First-principles data

We ran DFT (r2SCAN) on Ti2MoPd in #123 and found that its density of states within about 0.2 eV of the Fermi level is 0.650 states/eV per atom, its mean Fermi velocity is 3.485 10⁵ m/s, its Drude plasma energy (mean over directions) is 4.318 eV, its Drude plasma energy (in the basal plane) is 4.608 eV, its Drude plasma energy (along c) is 3.669 eV and its resistivity times mean free path, ρλ (mean over directions) is 12.23 10⁻¹⁶ Ω m².
When SrRhO6I in #149 is calculated with r2SCAN+D3(BJ)-ATM, the hole mass (harmonic mean over directions) is 3.509 m_e.